Computed values

crystal & space group & case & theory & remark & result \\
\hline
B2 iron monosilicide & - & (110) surface, 5.8 Å film & LDA & - & average DOS within approximately ±0.2 eV of the Fermi level 0.999 states/eV per atom \\
NaTiS2 (sodium titanium disulfide) & - & film with its surfaces parallel to the (11-20) planes, about 10 Å thick, with Ag for the outermost Na & HSE06 & - & average DOS within approximately ±0.2 eV of the Fermi level 0.262 states/eV per atom \\
Pt2Ni3Al5 & P4/mmm, #123 & (110) surface, 6.3 Å film & optPBE-vdW & - & average DOS within approximately ±0.2 eV of the Fermi level 0.455 states/eV per atom \\
TaRuCu2 & I4/mmm & - & LDA & - & average DOS within approximately ±0.2 eV of the Fermi level 0.396 states/eV per atom; average vF 4.452 10⁵ m/s \\
SmPdP & P63/mmc, #194 & (11-20) surface, 4.1 Å film & PBEsol & - & average DOS within approximately ±0.2 eV of the Fermi level 3.297 states/eV per atom; spin polarization near EF 78.10 %; maximum local spin moment 5.467 μB \\
ordered CuS0.5Te0.5 & I-42d, #122 & (110) surface, 7.7 Å film & BEEF-vdW & - & average DOS within approximately ±0.2 eV of the Fermi level 0.530 states/eV per atom \\
La2SbO2 & I4/mmm, #139 & (100) surface, 8.0 Å film & r²SCAN & doubtful & average DOS within approximately ±0.2 eV of the Fermi level 0.249 states/eV per atom \\
Sc4Cu2ZnAl & R-3m & (11-20) surface, 4.6 Å film & HSE06 & - & average DOS within approximately ±0.2 eV of the Fermi level 0.657 states/eV per atom \\
GdRu2B2 & Fddd, #70 & (010) surface, 8.9 Å film & PBEsol & - & average DOS within approximately ±0.2 eV of the Fermi level 0.589 states/eV per atom; spin polarization near EF -0.01 %; maximum local spin moment 6.936 μB \\
YRh2Ga2 & - & (100) film, about 8 Å thick (on the ordered crystal's own axes), with Al for the outermost Ga & HSE06 & - & average DOS within approximately ±0.2 eV of the Fermi level 0.367 states/eV per atom \\
V3W3Mo & P-1, #2 & (001) surface, 12.1 Å film & LDA & - & average DOS within approximately ±0.2 eV of the Fermi level 0.833 states/eV per atom \\
RhNiSi4 & R-3m, #166 & (11-20) surface, 3.9 Å film & r2SCAN+rVV10 & - & average DOS within approximately ±0.2 eV of the Fermi level 0.405 states/eV per atom \\
Pd4Ni & I4/mmm, #139 & (101) surface, 8.1 Å film & PBEsol & doubtful: two programs disagree under PBEsol & average DOS within approximately ±0.2 eV of the Fermi level 1.845 states/eV per atom; maximum local spin moment 0.947 μB \\
RhCu5 & C2/m, #12 & (010) surface, 3.6 Å film & PBEsol & - & average DOS within approximately ±0.2 eV of the Fermi level 0.668 states/eV per atom \\
WPtNi & I4mm, #107 & (110) surface, 7.7 Å film & r²SCAN & - & average DOS within approximately ±0.2 eV of the Fermi level 0.946 states/eV per atom \\
PuRu2Si2 & I4/mmm, #139 & (100) surface, 4.1 Å film & r²SCAN & - & average DOS within approximately ±0.2 eV of the Fermi level 1.088 states/eV per atom; spin polarization near EF 37.62 %; maximum local spin moment 5.123 μB \\